Simulation summary

1. bare wurtzite ZnO(10-10), etch step NF3(g) → F (on 1 Zn) + F (on 2 Zn) + NF (on 1 O), with the surface's Zn-O formed, and Zn-O parted (NF3 breaking its N-F bond), 1.34 nm² cell: r2SCAN+rVV10 (remark: so low a frequency is only rough) lower bound on the transition state's imaginary frequency 111 cm-1